Simulation summary

Compound  System  Theory  Remark  Result
amorphous In-Ga-Zn oxide (In:Ga:Zn = 3:1:2)  O atom (bonded to 3 In and 1 Zn; 3.29 Å from the defect) at interstitial H (charge +1; as a hydroxyl; nearest metals Zn at 2.5 Å, In at 2.5 Å, In at 2.8 Å, In at 2.9 Å and Ga at 2.9 Å)  LAK on r2SCAN geometries  such values missed their lab check; a learned potential made the glass  quadrupole coupling C_Q of ¹⁷O -3.24 MHz
In-Ga-Zn oxide (amorphous, 3:2:1 metal atomic ratio)  O atom (bonded to 1 Ga and 3 Zn; 3.35 Å from the defect) at an O vacancy (charge +2; the missing O was bonded to 1 In and 2 Ga; nearest metals Ga at 1.7 Å, In at 2.4 Å, Ga at 2.9 Å, Ga at 3.0 Å and In at 3.4 Å)  LAK on r2SCAN geometries  such values missed their lab check; a learned potential made the glass; includes a lasting rearrangement of the glass  quadrupole coupling C_Q of ¹⁷O 3.64 MHz
In-Ga-Zn oxide (amorphous, 1:1:2 metal atomic ratio)  O atom (bonded to 1 In, 1 Ga and 1 Zn; 3.07 Å from the defect) at an O vacancy (charge 0; the missing O was bonded to 1 In and 2 Zn; nearest metals Zn at 1.6 Å, Zn at 1.6 Å, In at 2.1 Å, Zn at 2.8 Å and In at 3.0 Å)  DFT (r2SCAN)  such values missed their lab check; a learned potential made the glass  quadrupole coupling C_Q of ¹⁷O 5.07 MHz; field-gradient asymmetry η 0.25
non-crystalline In-Zn oxide of metal composition In:Zn = 1:3  O atom (neighbours Zn at 1.91 Å (which has 3 O), Zn at 1.97 Å (4 O), Zn at 2.02 Å (4 O), Zn at 2.03 Å (4 O); 2.91 Å from the defect) at an O vacancy holding one H (charge +1; as H on metal; the missing O was bonded to 1 In and 3 Zn; nearest metals Zn at 1.8 Å, Zn at 2.0 Å, In at 2.4 Å, Zn at 2.5 Å and Zn at 3.0 Å)  LAK on r2SCAN geometries  such values missed their lab check; a learned potential made the glass  quadrupole coupling C_Q of ¹⁷O -1.91 MHz; field-gradient asymmetry η 0.86
non-crystalline Ga-Zn oxide of metal composition Ga:Zn = 1:5  O atom (bonded to 1 Ga and 2 Zn; 2.83 Å from the defect) at interstitial H (charge +1; as a hydroxyl; nearest metals Zn at 2.5 Å, Ga at 2.5 Å, Zn at 2.5 Å, Zn at 2.6 Å and Zn at 2.7 Å)  LAK on r2SCAN geometries  such values missed their lab check; a learned potential made the glass  quadrupole coupling C_Q of ¹⁷O 3.90 MHz
non-crystalline In-Zn oxide of metal composition In:Zn = 1:5  O atom (bonded to 2 In and 2 Zn; 3.89 Å from the defect) at interstitial H (charge +1; as a hydroxyl; nearest metals Zn at 2.3 Å, Zn at 2.4 Å, Zn at 2.5 Å, Zn at 2.6 Å and Zn at 3.1 Å)  LAK on r2SCAN geometries  such values missed their lab check; a learned potential made the glass  quadrupole coupling C_Q of ¹⁷O 2.18 MHz
non-crystalline Ga-Zn oxide of metal composition Ga:Zn = 5:1  O atom (bonded to 2 Ga and 1 Zn at 1.79 to 1.97 Å) (the lower in coupling of 2 such), melt-quench model no. 3, without defects  DFT (r2SCAN)  such values missed their lab check; a learned potential made the glass  quadrupole coupling C_Q of ¹⁷O 4.71 MHz; field-gradient asymmetry η 0.62
non-crystalline In-Ga oxide of metal composition In:Ga = 1:5  O atom (bonded to 3 Ga at 1.84 to 1.89 Å) (the lower in coupling of 2 such), melt-quench model no. 8, without defects  DFT (r2SCAN)  such values missed their lab check; a learned potential made the glass  quadrupole coupling C_Q of ¹⁷O 4.54 MHz; field-gradient asymmetry η 0.12
non-crystalline In-Ga oxide of metal composition In:Ga = 1:2  O atom (bonded to 3 Ga; 2.48 Å from the defect) at an O vacancy holding one H (charge -1; as H on metal; the missing O was bonded to 3 Ga; nearest metals Ga at 1.9 Å, Ga at 2.2 Å, Ga at 2.5 Å, Ga at 2.5 Å and Ga at 2.9 Å)  HSE06 on r2SCAN geometries  such values missed their lab check; a learned potential made the glass; metals trap two of the electrons, and in HSE06 such forms are almost never as stable as charge +1; includes a lasting rearrangement of the glass  quadrupole coupling C_Q of ¹⁷O 6.26 MHz
non-crystalline In-Ga oxide of metal composition In:Ga = 1:1  O atom (bonded to 1 In and 2 Ga; 1.87 Å from the defect) at an O vacancy (charge +2; the missing O was bonded to 3 Ga; nearest metals Ga at 2.0 Å, Ga at 2.2 Å, Ga at 2.3 Å, Ga at 3.2 Å and In at 3.5 Å)  LAK on r2SCAN geometries  such values missed their lab check; a learned potential made the glass  quadrupole coupling C_Q of ¹⁷O 5.53 MHz
amorphous-phase Ga$_2$O$_3$  O atom (bonded to 3 Ga; 3.81 Å from the defect) at interstitial H (charge -1; as a hydroxyl; nearest metals Ga at 2.4 Å, Ga at 2.5 Å, Ga at 2.7 Å, Ga at 2.7 Å and Ga at 2.8 Å)  DFT (r2SCAN)  such values missed their lab check; a learned potential made the glass; metals trap two of the electrons  quadrupole coupling C_Q of ¹⁷O 4.85 MHz; field-gradient asymmetry η 0.16
non-crystalline Ga-Zn oxide of metal composition Ga:Zn = 1:1  O atom (bonded to 3 Ga; to 2 Ga without the defect; 2.78 Å from the defect) at an O vacancy holding one H (charge -1; as H on metal; the missing O was bonded to 2 Ga and 1 Zn; nearest metals Zn at 1.7 Å, Ga at 1.7 Å, Ga at 2.1 Å, Zn at 3.4 Å and Ga at 3.5 Å)  HSE06 on r2SCAN geometries  such values missed their lab check; a learned potential made the glass; metals trap two of the electrons  quadrupole coupling C_Q of ¹⁷O 5.86 MHz
non-crystalline In-Ga oxide of metal composition In:Ga = 3:1  O atom (bonded to 4 In; 3.46 Å from the defect) at an O vacancy holding one H (charge +1; as H on metal; the missing O was bonded to 3 In and 1 Ga; nearest metals Ga at 2.0 Å, In at 2.1 Å, In at 2.2 Å, In at 2.4 Å and In at 3.6 Å)  LAK on r2SCAN geometries  such values missed their lab check; a learned potential made the glass  quadrupole coupling C_Q of ¹⁷O -1.67 MHz
amorphous In-Ga-Zn oxide (In:Ga:Zn = 1:1:4)  O atom (bonded to 1 In and 3 Zn; 3.80 Å from the defect) at an O vacancy (charge 0; the missing O was bonded to 2 In and 2 Zn; nearest metals In at 1.5 Å, Zn at 1.8 Å, Zn at 2.2 Å, Ga at 3.0 Å and In at 3.1 Å)  LAK on r2SCAN geometries  such values missed their lab check; a learned potential made the glass  quadrupole coupling C_Q of ¹⁷O 2.57 MHz
non-crystalline In-Zn oxide of metal composition In:Zn = 2:1  O atom (bonded to 4 In; to 3 In without the defect; 3.92 Å from the defect) at an O vacancy (charge 0; the missing O was bonded to 3 In and 1 Zn; nearest metals Zn at 1.8 Å, In at 1.8 Å, In at 2.5 Å, In at 2.7 Å and Zn at 3.8 Å)  LAK on r2SCAN geometries  such values missed their lab check; a learned potential made the glass  quadrupole coupling C_Q of ¹⁷O 1.98 MHz
amorphous Ga-Zn oxide (Ga:Zn = 2:1)  O atom (bonded to 2 Ga and 1 Zn at 1.79 to 2.02 Å), defect-free, quenched sample 5  HSE06 on r2SCAN geometries  such values missed their lab check; a learned potential made the glass  quadrupole coupling C_Q of ¹⁷O 5.68 MHz